crystal	symmetry	functional	remark	result
Pd-Cu-Al compound Pd3CuAl2	No. 123	DFT (r2SCAN)	-	G 38.6 GPa; Young's modulus 108 GPa; transverse contraction ratio 0.40; ρ_calc 8.75 g/cm³; bulk modulus of elasticity 171 GPa; universal anisotropy index A^U 11
Y4SbSe3	No. 139	r2SCAN+rVV10	metallic, and in good metals electrons carry most of the heat	Pugh ratio (K/G) 1.96; longitudinal acoustic velocity 4.78 km/s; shear-wave speed cs 2.63 km/s; average sound speed v_avg 2.94 km/s; characteristic Debye temperature Θ 298 K; minimum lattice thermal conductivity κ_min 0.65 W/m·K
Cs2Te	Pnma	r2SCAN+rVV10	-	stiffness coefficient c11 8.1 GPa; stiffness coefficient c12 10.0 GPa; stiffness coefficient c13 4.1 GPa; stiffness coefficient c22 25.5 GPa; stiffness coefficient c23 15.1 GPa; stiffness coefficient c33 21.3 GPa
C10H7Cl2NO	No. 2	r2SCAN+rVV10	-	stiffness coefficient c44 5.6 GPa; stiffness coefficient c55 6.5 GPa; stiffness coefficient c66 4.8 GPa; stiffness coefficient c14 1.0 GPa; stiffness coefficient c15 1.7 GPa; stiffness coefficient c16 1.1 GPa
Zr4NiN2	Cmcm	DFT (r2SCAN)	-	mean imaginary part of the interband dielectric function from 800 to 2500 nm 32
C8H26Br6O4S4Te	P-1	r2SCAN+rVV10	-	stiffness coefficient c45 0.5 GPa; stiffness coefficient c46 0.0 GPa; stiffness coefficient c56 -0.7 GPa
Gd-Cu-Bi compound Gd5CuBi3	No. 193	r2SCAN+rVV10	-	net magnetization 1.90 T; spin polarization at the Fermi level 64 %
NdZnAsO	No. 129	r2SCAN shifted to the HSE06 gap	-	long-wavelength index of refraction 2.95; high-frequency dielectric constant ε∞ 8.69; 589 nm refractive index 3.26; double refraction at long wavelengths 0.191; birefringence (λ = 589 nm) 0.301; lowest photon energy with direct absorption coefficient α_dir ≥ 1 μm⁻¹ 2.83 eV
lithium yttrium protactinium sulfide LiYPaS4	No. 74	r2SCAN+rVV10	-	dNN(Li–S) 2.55 angstrom; dNN(Pa–S) 2.72 angstrom; dNN(Y–S) 2.73 angstrom
rubidium chromium sulfide RbCrS2	No. 166	r2SCAN with spin–orbit coupling	-	magnetocrystalline anisotropy energy per unit volume -0.037 MJ/m³; magnetocrystalline energy -0.020 meV per magnetic atom; spin-only saturation magnetization μ₀M_s 0.40 T
Ca-Zn-Sn compound CaZn4Sn3	No. 123	DFT (r2SCAN)	-	avg. Bader vol. (Ca) 16.9 Å^3; avg. Bader vol. (Zn) 19.1 Å^3; avg. Bader vol. (Sn) 30.1 Å^3
Rb3Li2GaF9	P-3m1	DFT (r2SCAN)	-	Ga 4s projected DOS at the Fermi level (states/eV per Ga atom) 0.00; Ga 4p projected DOS at the Fermi level (states/eV per Ga atom) 0.00; F 2p projected DOS at the Fermi level (states/eV per F atom) 0.38
thallium strontium neptunium fluoride Tl2SrNpF8	No. 47	r2SCAN shifted to the HSE06 gap	-	lowest photon energy with direct absorption coefficient α_dir ≥ 1 μm⁻¹ 3.91 eV; calculated optical absorption onset relative to Eg 0.45 eV; lowest photon energy with direct absorption coefficient α_dir ≥ 10 μm⁻¹ 6.61 eV; direct absorption coefficient at 589 nm 0.00 per μm; ideal PCE at 0.5 μm absorber thickness (direct transitions only) 0.4 %
DyHIBr	R3m	hybrid DFT (HSE06)	4f levels left out	calculated smallest direct band-gap energy Eg,dir 4.29 eV; calculated electronic band gap Eg with SOC included 3.83 eV; calculated minimum vertical band gap in the presence of SOC 4.03 eV
Hf-Ir-Al compound Hf2Ir2Al	No. 71	DFT (r2SCAN)	-	dNN(Ir–Al) 2.52 angstrom; dNN(Hf–Ir) 2.75 angstrom
rubidium copper iridium bromide RbCuIrBr6	No. 5	hybrid DFT (HSE06)	-	calculated band gap 1.4 eV